{"formula": "ScZrS", "sg": "P4/nmm", "case": "antimony-for-scandium substitution (Sb_Sc), substituted fraction x = 1/8", "xc": "optB86b-vdW", "density of states N(E) averaged over approximately EF ± 0.4 eV [states/eV per atom]": 0.726}